First-principles data

t-ZrO₂ (001) slab in vacuum (P42/nmc, 6 cation layers), orientation given for a 3.6 × 3.6 × 5.2 Å bulk cell, 1 × 2 nitrogen atoms replacing 1 × 3 oxygen atoms per 26 Å² cell on each face
functional: one-shot HSE06 on r2SCAN+rVV10 orbitals and geometries
remark: this method missed its lab check; it may have no barrier to the lower form; only metastable; the k-mesh can miss a band edge
IE from the bulk valence band edge (two-face mean): 6.87 eV

freestanding (100)-oriented antipolar Pbca HfO₂ thin film with a thickness of 6 cation layers, indexed with a = 10.0 Å, b = 5.2 Å, c = 5.0 Å, O adatoms in a peroxo configuration, 1 per 26 Å² cell on each face
functional: r2SCAN+rVV10
remark: the same calculation in HSE06 missed its lab check; the k-mesh can miss a band edge
IE from the bulk valence band edge (two-face mean): 7.94 eV